## Si3C2Ge [P63mc]
PET-OMat-S (machine-learned potential) results
bulk modulus: 136 GPa

## ordered AlAs₀.₅Sb₀.₅ [R3m]
PET-OMat-S (machine-learned potential) results
bulk modulus: 57 GPa

## ZrAl₂SrO₆ [P4/mmm]
rigid-ion Morse (force field) results
bulk modulus: 206 GPa

## ordered Ge₀.₂₅Si₀.₇₅ [P4̄m2]
GFN1-xTB (tight binding) results
bulk modulus: 81 GPa

## SiC [P63/mmc]
GGA-PBEsol results
bulk modulus: 200 GPa
lab value: SiC (cubic, F-43m): bulk modulus 225 GPa

## WO₃ [P4/nmm]
PET-OMAD-S (machine-learned potential) results
bulk modulus: 173 GPa
lab value: WO3 (P21/c): bulk modulus 27 GPa

## In₃TlSb₄ [P3m1]
SevenNet-0 (machine-learned potential) results
bulk modulus: 36 GPa

## GaIn₂SbAs₂ [Imm2]
GGA-PBEsol results
bulk modulus: 54 GPa

## PbCaZr2O6 [Cmmm]
r2SCAN+rVV10 results
bulk modulus: 166 GPa

## ZnAgMn₆N₂ [P4/mmm]
SevenNet-0 (machine-learned potential) results
bulk modulus: 69 GPa

## PtS₂ [P3̄m1]
optB88-vdW results
remark: doubtful: it relaxed to a cell whose proportions differ from the given one's by over 8%
bulk modulus: 51 GPa

## SnBaS₂ [R3̄m], on the lattice of PbSnS2
PET-OMat-S (machine-learned potential) results
bulk modulus: 81 GPa

## MoSSe [P3̄m1]
PET-MAD-S 1.6+D3(BJ) (machine-learned potential) results
bulk modulus: 45 GPa

## Sn3Ge2C9 [R3m]
PET-OMat-S (machine-learned potential) results
bulk modulus: 112 GPa

## Cu₄NbTi [F4̄3m]
MACE-MPA-0 (machine-learned potential) results
bulk modulus: 145 GPa

## Ag₇InO₄ [C2/m]
SevenNet-l3i5 (machine-learned potential) results
remark: doubtful: it relaxed to a cell whose proportions differ from the given one's by over 8%
bulk modulus: 34 GPa